[r2SCAN shifted to the HSE06 gap] Ca2MgAsP (space group Cmc2_1): zero-frequency electronic refractive index = 2.72, electronic part of the relative permittivity (εel) = 7.37, RI at 589 nm = 3.06, long-wavelength Δn = 0.032, refractive-index anisotropy at 589 nm = 0.034, energy at which direct absorption first reaches 1 per micrometre = 2.40 eV
[r2SCAN shifted to the HSE06 gap] Zr2Pt2GaSb (space group I-42d): zero-frequency electronic refractive index = 3.95, electronic part of the relative permittivity (εel) = 15.6, RI at 589 nm = 5.21, long-wavelength Δn = 0.007, refractive-index anisotropy at 589 nm = 0.126, energy at which direct absorption first reaches 1 per micrometre = 1.66 eV
[r2SCAN+rVV10 shifted to the HSE06 gap] Li2C6H4O8S2·2H2O (space group P-1): zero-frequency electronic refractive index = 1.70, electronic part of the relative permittivity (εel) = 2.88, RI at 589 nm = 1.73, long-wavelength Δn = 0.244, refractive-index anisotropy at 589 nm = 0.277, Abbe number = 25
[r2SCAN+rVV10 shifted to the HSE06 gap] (NO2)PF6 (space group Cmmm): zero-frequency electronic refractive index = 1.48, electronic part of the relative permittivity (εel) = 2.18, RI at 589 nm = 1.48, long-wavelength Δn = 0.283, refractive-index anisotropy at 589 nm = 0.297, Abbe number = 69
[r2SCAN shifted to the HSE06 gap with spin–orbit coupling] FrLi2Bi (space group Pmmn): zero-frequency electronic refractive index = 2.91, electronic part of the relative permittivity (εel) = 8.46, RI at 589 nm = 3.29, long-wavelength Δn = 0.058, refractive-index anisotropy at 589 nm = 0.380, energy at which direct absorption first reaches 1 per micrometre = 0.55 eV
[r2SCAN+U shifted to the HSE06 gap] ZnScMo3O8 (space group Cc): zero-frequency electronic refractive index = 2.30, electronic part of the relative permittivity (εel) = 5.31, RI at 589 nm = 2.29, long-wavelength Δn = 0.260, refractive-index anisotropy at 589 nm = 0.190, energy at which direct absorption first reaches 1 per micrometre = 1.66 eV
[r2SCAN shifted to the HSE06 gap] Cs2RbIrO4 (space group I-4m2): zero-frequency electronic refractive index = 2.01, electronic part of the relative permittivity (εel) = 4.04, RI at 589 nm = 2.12, long-wavelength Δn = 0.406, refractive-index anisotropy at 589 nm = 0.550, energy at which direct absorption first reaches 1 per micrometre = 1.91 eV
[r2SCAN+rVV10 shifted to the HSE06 gap] C18H34N4O6 (space group P-1): zero-frequency electronic refractive index = 1.60, electronic part of the relative permittivity (εel) = 2.57, RI at 589 nm = 1.62, long-wavelength Δn = 0.074, refractive-index anisotropy at 589 nm = 0.078, Abbe number = 54
[r2SCAN+rVV10 shifted to the HSE06 gap] Na3Pb2PaSe6 (space group C2/m): zero-frequency electronic refractive index = 2.62, electronic part of the relative permittivity (εel) = 6.86, RI at 589 nm = 2.86, long-wavelength Δn = 0.245, refractive-index anisotropy at 589 nm = 0.352, energy at which direct absorption first reaches 1 per micrometre = 2.66 eV
[r2SCAN shifted to the HSE06 gap] Ga2SiF6 (space group Fm-3m): zero-frequency electronic refractive index = 1.66, electronic part of the relative permittivity (εel) = 2.75, RI at 589 nm = 1.69, Abbe number = 29, energy at which direct absorption first reaches 1 per micrometre = 5.46 eV, calculated absorption edge offset above Eg = 0.00 eV
[r2SCAN+rVV10 shifted to the HSE06 gap] PbN2I2 (space group C2/m): zero-frequency electronic refractive index = 2.16, electronic part of the relative permittivity (εel) = 4.65, RI at 589 nm = 2.30, long-wavelength Δn = 0.103, refractive-index anisotropy at 589 nm = 0.129, Abbe number = 11
[r2SCAN+U shifted to the HSE06 gap] MgFeVO4 (space group P4_1): zero-frequency electronic refractive index = 2.17, electronic part of the relative permittivity (εel) = 4.71, RI at 589 nm = 2.65, long-wavelength Δn = 0.036, refractive-index anisotropy at 589 nm = 0.091, energy at which direct absorption first reaches 1 per micrometre = 2.06 eV